[DFT-r2SCAN] TbAsSe (space group Pnma, #62): averaged Tb self-IFC = 124 N/m, averaged As self-IFC = 99 N/m, averaged Se self-IFC = 116 N/m
[r2SCAN+rVV10] NbSe3 (space group P2_1/m, #11): averaged Nb self-IFC = 240 N/m, averaged Se self-IFC = 137 N/m
[DFT-r2SCAN] In2MgCu2S5 (space group Cm, #8): averaged Cu self-IFC = 53 N/m, averaged Mg self-IFC = 113 N/m, averaged In self-IFC = 155 N/m, averaged S self-IFC = 139 N/m
[DFT-r2SCAN] NdCrS3 (space group Pnma): averaged Nd self-IFC = 117 N/m, averaged Cr self-IFC = 175 N/m, averaged S self-IFC = 128 N/m
[DFT-r2SCAN] Nb3Si (space group I-4, #82): averaged Nb self-IFC = 172 N/m, averaged Si self-IFC = 204 N/m
[DFT-r2SCAN] Ta2Ir2GaSb (space group I-42d): averaged Ta self-IFC = 260 N/m, averaged Ir self-IFC = 280 N/m, averaged Ga self-IFC = 134 N/m, averaged Sb self-IFC = 235 N/m
[DFT-r2SCAN] ordered In1.75Ga0.25O3 (space group C2/c, #15): averaged In self-IFC = 269 N/m, averaged Ga self-IFC = 208 N/m, averaged O self-IFC = 192 N/m
[DFT-r2SCAN] β-brass (ZnCu) (space group Pm-3m, #221): averaged Cu self-IFC = 88 N/m, averaged Zn self-IFC = 104 N/m